Calculated properties

Au2InBi2 intermetallic [P2_1/m], -0.8% (100) biaxial strain by SevenNet-0 (machine-learned potential) (remark: doubtful: it relaxed to a cell whose proportions differ from the given one's by over 8%) => strain energy per atom 0.387 meV per atom, mean in-plane stress σ_∥ (positive = tensile) -0.274 GPa
Al2As3Ga4Sb3 [P3m1], biaxially strained by +3% in the (0001) plane, cell otherwise fixed by MACE-MPA-0 (machine-learned potential) => strain energy per atom 17.84 meV per atom, mean in-plane stress σ_∥ (positive = tensile) 3.346 GPa
YSc2Pd3 intermetallic [P4/mmm], -0.8% (001) biaxial strain by r²SCAN (remark: doubtful) => strain energy per atom 1.589 meV per atom
MgCdZn2O4 [R3m], +2% uniaxial strain along [0001] by PBEsol => strain energy per atom 2.450 meV per atom, axial stress under uniaxial loading (tensile positive) 3.473 GPa